Computed values

PBE0-D3(BJ)//ωB97X-D3(BJ) gives Cl atom elimination from WF5Cl upon gas-phase electron capture to leave the WF5⁻ anion (remark: not checked against measurements) a thermochemical threshold energy at 0 K of 1.04 eV.
PBE0-D3(BJ)//ωB97X-D3(BJ) predicts that the gas-phase ion-pair formation e⁻ + PtS2 → PtS⁺ + S⁻ + e⁻ (remark: not checked against measurements) has a thermochemical threshold energy at 0 K of 10.60 eV.
ωB97M-V//ωB97X-D3(BJ) gives gas-phase negative ion formation via e⁻ + Si3H8 → SiH(SiH3)2 + H⁻ (remark: not checked against measurements) a thermochemical threshold energy at 0 K of 2.92 eV.
ωB97M-V//ωB97X-D3(BJ) predicts that the gas-phase dissociative electron attachment e⁻ + TiMe3 → TiMe2 + CH3⁻ (remark: not checked against measurements) has a thermochemical threshold energy at 0 K of 2.67 eV.